Computed values

## MnRu₂PdCo₂ (P4mm, #99)
SevenNet-l3i5 (machine-learned potential) results
remark: not the ground state
G_Hill: 90.77 GPa
E_Hill: 223.3 GPa
elastic modulus C11: 313.6 GPa
elastic modulus C12: -25.10 GPa
elastic modulus C13: 106.8 GPa
elastic modulus C33: 248.1 GPa

## ordered WS₀.₇₅Se₁.₂₅ (Pm, #6)
r²SCAN+D3(BJ) results
remark: doubtful
electron effective mass: 0.51 mₑ